DFT results

## Li2ZnS2 (P4_2/nmc, tetragonal)
r2SCAN results
net spin moment: 0.0 μB/atom

## Mg11As4Se5 (C2/m, monoclinic)
r2SCAN results
net spin moment: 0.0 μB/atom

## PbYO2 (R-3m)
r2SCAN results
net spin moment: 0.0 μB/atom

## MgSeO3·3H2O (P2_13, cubic)
PBEsol results
net spin moment: 0.0 μB/atom

## Be3Ga2Si6O18 (P6/mcc, hexagonal)
PBEsol results
net spin moment: 0.0 μB/atom

## KAg23Ni7AuF48 (P-1, triclinic)
r2SCAN+U results
remark: the magnetic order is undecided
net spin moment: 0.1 μB/atom

## AcAsS (C2/m, monoclinic)
r2SCAN results
net spin moment: 0.0 μB/atom

## Ga2V4O9 (P-3c1, trigonal)
r2SCAN results
remark: the magnetic order is undecided
net spin moment: 0.0 μB/atom